First-principles data

NiO (nickel oxide) (No. 166), +0.75% uniaxial strain parallel to [1-100] / PBEsol+SOC / net magnetization 0.00 μ_B/atom